LDA predicts that Sn substituting for As in Sc4GeAsTe2 (P2/m) (1 in 4) has a density of states within about 0.4 eV of the Fermi level of 0.336 states/eV per atom.

PBEsol predicts that Pb2CuO2F2 (Fmmm) has a volume of 15 Å³/atom.

r²SCAN predicts that Ag substituting for Au (site 5 of 7) in Pd2Au7CuSn6 (Pm) (7.14% Ag) (remark: doubtful: the cells may differ in a second way, such as a distortion that only some of them made, so their differences needn't come from the stated change) has a density of states within about 0.4 eV of the Fermi level of 0.327 states/eV per atom.

r²SCAN predicts that intermetallic MoCuAl2 (P4/mmm, #123) has a density of states within about 0.4 eV of the Fermi level of 0.368 states/eV per atom, a spin polarisation near the Fermi level of 26.70 % and a largest spin moment on one atom of 0.595 μB.

LDA gives an intermetallic V2CoPd(110) slab (P4/mmm, #123) (7.4 Å film) (remark: doubtful: it includes the strain energy of another functional's geometry) a surface energy of 2.7 J/m2.

BEEF-vdW predicts that Cd_Cu in 2H-cuprous aluminate (P63/mmc, #194) (1 in 8) (remark: doubtful: it includes the strain energy of another functional's geometry) has a substitution energy of 1.3 eV.

PBEsol gives neutral V_Sn (site 1 of 3) in ordered Sn0.3Ge0.1Si0.6 (Cm, #8) (30-atom cell) a largest spin moment on one atom of 0.001 μB.

When undoped MgSe (zinc blende, F-43m) is measured, the band gap is 4.05 eV (300 K). sX-LDA gives S_Se in wurtzite magnesium selenide (P63mc, #186) (4.17% S) a theoretical widest gap near the Fermi level of 3.139 eV and a theoretical gap between filled and empty levels of 3.139 eV.

r2SCAN+rVV10 predicts that an intermetallic V5Cr(10-10) slab (P63/mmc, #194) (8.5 Å film) has a surface energy of 3.0 J/m2.

HSE06 gives the (110) surface of HfRu2Ge (Fm-3m) (4.4 Å film) a theoretical band gap of 0.0 eV.

revTPSS gives neutral V_S (next to 3 Cd and 1 Mg) in Cd3Mg3S4Te2 (Pm, #6) (24-atom cell, from the pure elements) (remark: doubtful: it includes the strain energy of another functional's geometry) a formation energy of 2.7 eV.

MS-B86bl gives intermetallic Ag3Cu (R-3m, #166) (remark: doubtful: it includes the strain energy of another functional's geometry) a formation energy of 0.1 eV/atom.

SCAN+rVV10 gives an intermetallic IrCoPtAl(110) slab (P4mm, #99) (5.9 Å film) a theoretical band gap of 0.0 eV.

PBEsol gives aluminum vanadium oxide (Al2VO5) (Cmcm, #63) a density of states within about 0.4 eV of the Fermi level of 0.343 states/eV per atom, a spin polarisation near the Fermi level of 98.59 % and a largest spin moment on one atom of 0.797 μB.

AM05 predicts that Ge_Ru in intermetallic RuAl6 (Cmcm, #63) (1 in 4) has a density of states within about 0.4 eV of the Fermi level of 0.374 states/eV per atom.

rVV10 gives an atomically thin sheet of titanium palladium sulfide (Ti2PdS6) (P-1, #2) (3 layers) an ionization energy of 5.8 eV.